{"formula": "amorphous InGaZnO₄ cooled from the melt at 3 K/ps", "case": "O atom (bonded to 1 Ga and 2 Zn; 3.12 Å from the defect) at an O vacancy holding one H (charge +1; as H on metal; the missing O was bonded to 1 In and 2 Ga; nearest metals Ga at 1.5 Å, Ga at 2.0 Å, In at 2.5 Å, In at 3.2 Å and Ga at 3.6 Å)", "xc": "DFT-r2SCAN", "remark": "not checked against measurements; a learned potential made the glass; includes a lasting rearrangement of the glass; without the cell's charged background, about 0.2 eV higher per unit of positive charge; with the core hole its sign may differ", "initial-state O 1s binding-energy shift (relative to its element's mean in the defect-free film) [eV]": -0.18, "initial-state O 1s binding-energy shift (relative to the same atom without the defect) [eV]": -0.25}